Calculated properties

We ran PBEsol+DMFT on a (110) film of VPt8 (about 12 Å thick, with Ni for the outermost Pt) and found that its max. long-lived d moment (PM state) is 0.358 μB, its largest instantaneous d-shell moment m_inst is 1.894 μB and its quasiparticle mass enhancement is 1.694.
When Mg2Pt5P2 (#123) is calculated with MS-B86bl, the formation enthalpy is -0.70 eV/atom.
We ran HISS on a (110)-oriented V2RhPt3 surface (#25) (film 6.6 angstroms in thickness) and found that its theoretical electronic band gap is 0.00 eV.
We ran HSE06 on a (010)-oriented Ra2PdO3 surface (#71) (film 8.2 angstroms in thickness) and found that its theoretical electronic band gap is 1.67 eV.
When Sr replacing Ca (SrCa) (20-fold site) in Ca3Pd2Au7 (#12) (1-in-9 replacement) is calculated with HSEsol, the mean density of states in a window of roughly ±0.4 eV centred on EF is 0.298 states/eV per atom.
We ran B1WC on Ba replacing Rb (BaRb) in Rb2LiAlH6 (#225) (1-in-8 replacement) and found that its theoretical ε(lowest unoccupied) − ε(highest occupied) is 0.000 eV.
We ran PET-MAD-S 1.6 (machine-learned potential) on the (001) surface of Ir4InSe8 (F-43m) (15.9 Å film) and found that its surface energy σ is 0.44 J m-2.
We ran r2SCAN+SOC on Cd replacing Pd (CdPd) (next to 5 Pd and 5 Ti) in Ti3Pd5 (#123) (x_Cd = 20%) and found that its mean density of states in a window of roughly ±0.4 eV centred on EF is 0.829 states/eV per atom.
We ran PBEsol on a (100)-oriented Y2MnAsO8 surface (#119) (film 7.1 angstroms in thickness) and found that its surface energy σ is 0.56 J m-2.
We ran HSE06 on SrHN (I4mm) and found that its theoretical electronic band gap is 3.00 eV.
When a (11-20)-oriented ZnSnSbBi surface (#160) (film 9.1 angstroms in thickness) is calculated with PBEsol, the WF is 4.38 eV.
We ran HSE12s on P substituting for O (3-fold site) in Mn5O8 (R-3m) (1 in 16) and found that its net spin magnetisation per cell is 37 μB and its highest spin moment of any atom is 4.389 μB.
When a neutral Ru-on-Cu antisite (site 1 of 8) in RuCu8Al3 (P3m1) (36-atom cell) is calculated with r2SCAN+SOC, the mean density of states in a window of roughly ±0.4 eV centred on EF is 0.381 states/eV per atom.
We ran HSEsol on a (010) slab of ordered Cd0.8Zn0.2S (~10 Å thick ({110} of the parent cubic lattice), outermost S replaced by Te) and found that its theoretical electronic band gap is 1.58 eV.
When Ca2PtAu (#11) is calculated with r2SCAN+SOC (remark: doubtful: it includes the strain energy of another functional's geometry), the formation enthalpy is -0.90 eV/atom.
When Si replacing Ge (SiGe) in Hf4GeC2Bi (#187) (1-in-4 replacement) is calculated with vdW-DF3-opt1 (remark: doubtful: it includes the strain energy of another functional's geometry), the ΔE_sub is 0.23 eV.
When a (100)-oriented SrIr2In2 surface (#139) (film 4.5 angstroms in thickness) is calculated with r2SCAN (remark: doubtful), the mean density of states in a window of roughly ±0.2 eV centred on EF is 0.585 states/eV per atom.
We ran PBEsol on MgTi2O4 (#141) and found that its mean density of states in a window of roughly ±0.4 eV centred on EF is 0.571 states/eV per atom and its highest spin moment of any atom is 0.000 μB.
We ran r2SCAN+SOC on a (10-10)-oriented MgAu2Ga surface (#194) (film 3.8 angstroms in thickness) (remark: doubtful) and found that its mean density of states in a window of roughly ±0.2 eV centred on EF is 0.341 states/eV per atom.
When P replacing S (PS) in TaNb4Se2S2 (#12) (1-in-6 replacement) is calculated with WC, the mean density of states in a window of roughly ±0.4 eV centred on EF is 0.517 states/eV per atom.
We ran optB86b-vdW on a (0001)-oriented MgGa2 surface (#194) (film 13.6 angstroms in thickness) (remark: doubtful: it includes the strain energy of another functional's geometry) and found that its surface energy σ is 1.35 J m-2.
We ran PET-OMAD-S (machine-learned potential) on Rh2In2Sn (#164) and found that its formation enthalpy is -0.44 eV/atom.
We ran r2SCAN on Mg2Hg2TeSe3 (Pm) (remark: doubtful) and found that its hole effective mass (harmonic mean over directions) is 0.266 m_e.
When Ag2InGaGeO6 (#5) is calculated with revTPSS (remark: doubtful: it includes the strain energy of another functional's geometry), the mixing energy relative to Ag2In2GeO6 and Ag2Ga2GeO6 in the C2/m structure is 14.13 meV atom⁻¹.
When Ti5AlPb2 (#140) is calculated with HSE12s, the theoretical electronic band gap is 0.00 eV.
We ran PBEsol on Hf2Nb2CN2 (Imm2) and found that its volume is 12.6 A^3/atom.
When a neutral native Cs interstitial (Cs_i) in CsLaIn2Br6 (#146) (30-atom simulation cell, with respect to the elemental phases) is calculated with LDA (remark: doubtful: it includes the strain energy of another functional's geometry), the E_f is -0.59 eV.
We ran r2SCAN on the neutral Ag vacancy (VAg) (next to 10 Ag and 2 Sn) in Ag7Sn (#225) (supercell of 32 atoms, under silver-rich conditions) and found that its E_f is 0.67 eV.
We ran r2SCAN on HfTi4C5 (C2/m) and found that its volume is 10.6 A^3/atom.
We ran r2SCAN+D3(BJ) on Bi replacing Zr (BiZr) in ordered Zr0.5Ti0.5Se2 (#10) (1-in-4 replacement) and found that its lattice constant a is 5.985 angstrom, its b lattice parameter is 3.714 angstrom, its lattice constant c is 6.473 angstrom, its average distance from the dopant site to its 6 nearest neighbors is 2.847 angstrom and its ΔV/V (per-atom volumes) is 1.274 %.
We ran PBEsol on a (10-10)-oriented Mg4Au3As surface (#166) (film 4.0 angstroms in thickness) and found that its surface energy σ is 0.92 J m-2.
When ordered Ca3Sn0.25Si0.75O (#229) is calculated with PBEsol, the bulk modulus is 64 GPa.